Calculated properties

1. gold(I) sulfide [Pn3̄m], -0.8% [111] uniaxial strain: WC (remark: doubtful: the result may owe much to the strain of another method's geometry) calculated bandgap energy 1.81 eV
2. NaICl [P1]: DFT-PBEsol density ρ 3.231 g/cm^3, avg. NN distance rNN 2.730 angstrom, unit-cell parameter a 4.135 angstrom, length of lattice vector b 4.212 angstrom, c-axis length 11.00 angstrom, average distance from the Na site to its first coordination shell 3.123 angstrom